First-principles data

Crystal  System  Method  Remark  Result
solid Hf(C11H19O2)4 (C11H19O2 has SMILES CC(C)C(=O)C=C([O-])CC(C)(C)C)  molecular crystal, space group C2/c, 2 formula units per primitive cell  PBE0-D4//rev-vdW-DF2  the same calculation in rev-vdW-DF2 missed its lab check on differences between like compounds  sublimation energy excluding zero-point and thermal contributions 160.9 kJ/mol; Δ_subH at 298 K 158.7 kJ/mol; D4 dispersion correction to the static sublimation energy 199.8 kJ/mol
solid In(iPr-amd)2Cl  molecular crystal, space group C2/c, 2 formula units per primitive cell  r2SCAN+rVV10//rev-vdW-DF2  the same calculation in rev-vdW-DF2 missed its lab check on differences between like compounds  sublimation energy excluding zero-point and thermal contributions 149.4 kJ/mol; Δ_subH at 298 K 145.9 kJ/mol